* cadmium diarsenide (space group I4122), Bi_As center, 25% Bi substitution: DFT-PBEsol calculated E_LUMO − E_HOMO 0.018 eV
* UNiGa5 (space group P4/mmm): HSE12s (remark: not the ground state) D(E) averaged from about 0.4 eV below to about 0.4 eV above E_F 0.304 states/eV per atom, spin polarisation near the Fermi level -11.63 %, largest on-site spin moment 1.915 μ_B
* Ag2AlBO4 (100) surface (space group I-4), d_slab = 9.6 Å: DFT-r2SCAN surface formation energy 1.51 J/m^2
* Sc3HfTiN4 (space group C2/m): GAM D(E) averaged from about 0.4 eV below to about 0.4 eV above E_F 0.374 states/eV per atom
* MgHf4S8 (space group C2/m), Vac_S[0] center (site 1 of 3), 26 atoms per supercell, pure elements as reference: DFT-r2SCAN defect formation enthalpy ΔH_f 4.47 eV
* Pb7S3Se4 (space group Cm), Cl_Se center (site 1 of 4), 1/12 substitution: PET-OMAD-S (machine-learned potential) substitutional energy -0.62 eV
* SrScSb (space group I4/mmm), Zr_Sc center, 1/10 substitution: PET-OMat-S (machine-learned potential) substitutional energy 0.43 eV
* LaScPd2Ga2 (space group P-3m1): mBEEF D(E) averaged from about 0.2 eV below to about 0.2 eV above E_F 0.716 states/eV per atom
* B2 iron monosilicide: DFT-HSE06 D(E) averaged from about 0.4 eV below to about 0.4 eV above E_F 0.066 states/eV per atom
* Mg3HfAu4 (110) surface (space group P4/mmm), d_slab = 9.1 Å: r²SCAN+SOC (remark: doubtful) D(E) averaged from about 0.2 eV below to about 0.2 eV above E_F 0.501 states/eV per atom
* Ba3Pd7In2 (space group C2/m): DFT-PBEsol D(E) averaged from about 0.4 eV below to about 0.4 eV above E_F 0.435 states/eV per atom
* Li2CrO2F (space group P-3m1), Vac_F[0] center, 24-atom supercell: N12 (remark: not the ground state) net magnetic moment of the simulation cell (spin only) 11 μ_B, largest on-site spin moment 2.603 μ_B
* Ta5VCo10 (space group Immm): DFT-r2SCAN (remark: doubtful: it relaxed to a cell whose proportions differ from the given one's by over 8%) formation enthalpy -0.12 eV per atom
* Al2Si2P3Br3 (space group P31m), sheet, 2 layers: r²SCAN+D3(BJ) (remark: doubtful) ionization potential (IP) 6.37 eV
* Y6Zn5Sn (space group Immm): DFT (LDA) D(E) averaged from about 0.4 eV below to about 0.4 eV above E_F 0.774 states/eV per atom
* Mg2Pd3As2 (space group C2/m), Pd_Mg[0] center, 28 atoms per supercell, pure elements as reference: DFT-HSE06 (remark: doubtful: it includes the strain energy of another functional's geometry) defect formation enthalpy ΔH_f 0.68 eV